Simulation summary

Q: What does GGA-PBEsol give for the band of the antisymmetric Mo-F stretch of F bonded to Mo (mixed with the motion of the slab's own bonds; 2 modes per cell) at the reacting site after the step N-H* + MoF6 → N-MoF5* + HF on β-Si3N4(0001) with 6.0 NH2 and 6.0 NH per nm² (1.5 nm² cell) (remark: other bonds also changed, which the equation doesn't show; the product may have lower forms)?
A: The average length of the bonds undergoing the stretching vibration is 1.893 Å.

Q: What does HSE give for V_O near an interface of the Al-doped HfO<sub>2</sub>/SiO<sub>2</sub>/Si(001) stack (0.8 Å into the amorphous SiO2 from interface 2, the first interface of SiO2 with HfO2, total charge +1, reaction: among the atoms of Si-H-Si, a step that breaks Si-H, O-Si and Hf-O and forms Si-Si, O-Hf, O-Hf, O-H, O-Hf and O-Al) (remark: one path at one site in one model; a more direct path may be much lower; an end point may not be fully relaxed; may include a change elsewhere in the stack; the start differs between HSE06 and r2SCAN; not checked against measurements)?
A: The forward energy barrier is 2.85 eV.

Task: estimate the HSE result for H<sub>i</sub>–Al<sub>Y</sub> in cubic yttrium oxide (Ia-3) (charge 0, spin 1/2, on the Y site with 6 O at a mean 2.28 Å, about C1 symmetry, nucleus: O with 4 Y at 2.24 to 2.30 Å and 1 H at 2.45 Å, 2.45 Å from the atom with the most spin) (remark: this charge is never the stable one).
Answer: isotropic ¹⁷O hyperfine constant A<sub>iso</sub> -8.73 MHz, axial component of the ¹⁷O hyperfine tensor, (A∥ − A<sub>iso</sub>)/2 -5.21 MHz, ¹⁷O quadrupole coupling constant 1.01 MHz, asymmetry parameter η 0.87, Voronoi atomic spin population ρ 0.028 electrons and integrated s spin density inside the atomic PAW sphere 0.001 electrons

Task: estimate the r²SCAN+rVV10 result for an O vacancy near the SiO<sub>2</sub> interface on the polar faces of 4H-SiC (model 3) (0.6 Å into the amorphous SiO2 from interface 2, the C face, (000-1), of 4H-SiC against SiO2, total charge 0, reaction: Si-C + H2O → Si-OH + H-C) (remark: one path at one site in one model; the bonds that change differ from those named; may include a change elsewhere in the stack; not checked against measurements).
Answer: initial-state energy, E<sub>IS</sub>, with the lone neutral site and H<sub>2</sub>O in the gas phase as the energy zero -0.48 eV, apparent activation energy relative to the separated neutral site and gas-phase H<sub>2</sub>O 2.53 eV and E<sub>FS</sub> relative to neutral site + H<sub>2</sub>O(g) -0.62 eV

Task: estimate the optB88-vdW on rev-vdW-DF2 geometries result for an ordered monolayer of the amine C10H6F17N (R-NH2 → RNH2*, R = 1H,1H,2H,2H-perfluorodecyl) on bare Re(0001) surface (areal density 3.05 nm⁻², 1-molecule supercell) (remark: this kind of calculation missed its lab check; such changes were mostly too negative; noisy by about 0.05 eV).
Answer: ΔWF upon coating -1.76 eV

Task: estimate the LAK on r²SCAN geometries result for an O atom (bonded to 1 Ga and 2 Zn; to 1 Ga and 3 Zn without the defect; 3.38 Å from the defect) at an O vacancy holding two H (charge +2; as one H on metal and a hydroxyl; the missing O was bonded to 2 Ga and 1 Zn; nearest metals Ga at 1.7 Å, Ga at 1.9 Å, Zn at 2.3 Å, Zn at 2.7 Å and Ga at 3.4 Å) in amorphous GaZnO_x (Ga/Zn = 1/1) (remark: such values missed their lab check; a learned potential made the glass).
Answer: ¹⁷O quadrupole coupling constant (C_Q) 4.33 MHz

Task: estimate the r²SCAN result for an O atom (bonded to 1 In and 2 Ga; 3.01 Å from the defect) at an O vacancy holding one H (charge +1; as H on metal; the missing O was bonded to 2 Ga; nearest metals Ga at 1.8 Å, Ga at 2.4 Å, Zn at 2.7 Å, Ga at 2.9 Å and Zn at 3.0 Å) in In-Ga-Zn oxide (amorphous, 1:4:1 metal atomic ratio) (remark: such values missed their lab check; a learned potential made the glass).
Answer: ¹⁷O quadrupole coupling constant (C_Q) 5.39 MHz and electric field gradient asymmetry parameter 0.52

Task: estimate the rev-vdW-DF2 result for Si2H6 adsorbed on Si-terminated MnP-type RhSi(011) (axes b < a < c) precovered with 4.4 PF3 per nm² (periodic surface cell of 1.58 square nanometres) (remark: this method missed its lab check on clean surfaces; an adsorbed state may be short-lived).
Answer: adsorption energy E<sub>ads</sub> (negative = bound) -0.33 eV

Task: estimate the rev-vdW-DF2//r²SCAN+rVV10 result for the etch step SF6(g) → 2 F (each on 1 Si) + SF4 (on 1 Ge), where the SF4 is held only through its F, with no bond from its S to the surface (SF6 breaking its S-F bond) on Si<sub>0.5</sub>Ge<sub>0.5</sub>(100)-p(2×2) buckled-dimer surface, no adsorbates (lateral cell size: 1.22 nm²) (remark: not checked against measurements; one random arrangement of the alloy).
Answer: energy of adsorption before reaction (negative = favourable) -0.24 eV and E<sub>rxn</sub> (product minus isolated reactants) -4.75 eV

Task: estimate the r²SCAN+rVV10//rev-vdW-DF2 result for HCOOH* → HCO* + OH* on C<sub>6</sub>H<sub>6</sub>-precovered Mo(110) (1.7 C<sub>6</sub>H<sub>6</sub>/nm²) (periodic surface cell of 1.75 square nanometres) (remark: the same calculation in rev-vdW-DF2 missed its lab check on clean surfaces' barriers; any barrier to entering the layer is left out).
Answer: energy of the activated complex relative to the reactant in the gas phase -1.75 eV

Q: What does r²SCAN give for a Zn atom (bonded to 4 O; 3.27 Å from the defect) at an O vacancy with one H 4.3 Å away (charge +1; as H on metal; the missing O was bonded to 2 In and 1 Ga; the metals nearest to the vacant site are Ga at 1.9 Å, In at 2.4 Å, In at 2.9 Å, Zn at 3.3 Å and Zn at 4.0 Å) in amorphous InGaZnO4 of low density (4.75 g/cm³) (remark: such values missed their lab check; a learned potential made the glass)?
A: The ⁶⁷Zn C_Q is 42.6 MHz and the electric field gradient asymmetry parameter is 0.41.

Task: estimate the r²SCAN+rVV10 result for Cl<sub>2</sub> adsorbed at the bare (110) facet of GaAs (coverage 0.74 per nm², reacted: split into Cl (on As) and Cl (on Ga), 1 Cl-Cl bond opened) (remark: this method missed its lab check; other products may be lower).
Answer: reactive chemisorption energy, gas-phase reference (negative = exothermic) -3.39 eV

Task: estimate the r²SCAN result for Cl bound to the Ni vacancy in trinickel silicide (Ni<sub>3</sub>Si) (Pm-3m) (chlorine with 4 Ni and 4 Si in its coordination shell).
Answer: shortest Cl-Ni interatomic distance 2.14 Å, shortest Cl-Si interatomic distance 2.76 Å and Cl–vacancy distance (vacancy on the nearest ideal Ni site) 0.67 Å

Q: What does rev-vdW-DF2 give for SiCl4 adsorbed on Si-terminated IrSi(011) (axes b < a < c) precovered with 2.5 CH2CHCH2 per nm² (periodic surface cell of 1.57 square nanometres) (remark: this method missed its lab check on clean surfaces)?
A: The adsorption energy E<sub>ads</sub> (negative = bound) is -0.39 eV and the change in adsorption energy relative to the clean surface (positive = weaker binding) is 0.04 eV.

Task: estimate the HSE result for N<sub>O</sub> in B1 magnesium oxide (total magnetic moment 2 μB for q = +1 and 1 μB for q = 0).
Answer: E(0/1+) - E<sub>VBM</sub> 1.08 eV and E<sub>CBM</sub> - E(0/1+) 5.46 eV

Task: estimate the result of a mean-field microkinetic model on rev-vdW-DF2 (worse than guessing on published processes) for three-step thermal ALD of TiN with TiF<sub>4</sub>, NH<sub>3</sub> and H<sub>2</sub> pulses, in that order, on TiN(100) with mixed N–Ti termination (doses: 10 Pa for 2 s then 100 Pa for 10 s then 100 Pa for 10 s, with 5 s purges) (remark: this model missed its lab check; the model lacks some of a nitride's states, so a lack of growth may be false; no growth of TiN; that may be false, as this functional puts deposition too far uphill).
Answer: net N loading per cycle at T = 400 °C 0.00 atoms/nm² and net Ti loading per cycle at T = 400 °C 0.00 atoms/nm²